compound	symmetry	system	theory	remark	mean outward shift of the defect site's first shell of neighbours [Å]	largest shift of a host atom [Å]
Y3Sc2InN6	P-3m1	neutral Y vacancy (site 1 of 2), 48-atom cell	r2SCAN meta-GGA	-	0.149	0.154
YSc4N5	C2/m, monoclinic	neutral point defect Y_Sc (site 2 of 2), calculated in a cell of 30 atoms	r2SCAN meta-GGA	-	0.063	0.065
CdZn5S5Se	R3, rhombohedral	neutral point defect Se_Zn (site 2 of 3), calculated in a cell of 24 atoms	r2SCAN meta-GGA	-	0.181	0.357
Mg3WRh4	I4/mmm, tetragonal	neutral point defect W_Rh, calculated in a cell of 32 atoms	r2SCAN meta-GGA	-	0.019	0.097
HfTiCo2Cu2Al2	P-4m2	neutral Hf vacancy, 32-atom cell	r2SCAN meta-GGA	doubtful	-0.257	0.976
Ti2TaNbCo12	P4/mmm	neutral Co vacancy (next to 8 Co, 2 Ta and 2 Ti), 32-atom cell	r2SCAN meta-GGA	-	-0.025	0.099
Hf2Zr2TaS10	P-3m1, trigonal	neutral point defect Vac_Zr, calculated in a cell of 45 atoms	r²SCAN+D3(BJ)	-	-0.050	0.171
YAu2Al4Si	P4/nmm	neutral Si-on-Au antisite (5-fold site), 32-atom cell	r2SCAN meta-GGA	-	0.023	0.077
V6PtGa	Pm-3, cubic	neutral point defect Va_Ga, calculated in a cell of 32 atoms	r2SCAN meta-GGA	-	-0.015	0.024
WTiMo2Te8	P1	neutral Ti-on-Mo antisite (site 1 of 2), 24-atom cell	r²SCAN+rVV10	-	0.010	0.116
ordered La2Br2.5Cl0.5	C2/m, monoclinic	neutral point defect Vac_Br (site 2 of 3), calculated in a cell of 30 atoms	r2SCAN meta-GGA	-	-0.041	0.135
Cr3NbTi2N6	P3m1, trigonal	neutral point defect Vac_Cr (site 2 of 3), calculated in a cell of 48 atoms	r2SCAN meta-GGA	-	0.116	0.141
Sr5Pd2Ag	Fmmm, orthorhombic	neutral point defect Vac_Sr (3-fold site), calculated in a cell of 32 atoms	r2SCAN meta-GGA	-	0.254	0.981
La3Y12Sc	P4/mmm, tetragonal	neutral point defect Vac_Y (site 1 of 5), calculated in a cell of 32 atoms	r2SCAN meta-GGA	-	0.040	0.089
ordered Sn0.0625Ge0.9375	Cm, monoclinic	neutral point defect Sn_Ge (site 14 of 15), calculated in a cell of 48 atoms	r2SCAN meta-GGA	-	0.131	0.138
orthorhombic iron(II) disulfide	-	neutral point defect Vac_Fe, calculated in a cell of 24 atoms	r2SCAN meta-GGA	-	0.058	0.085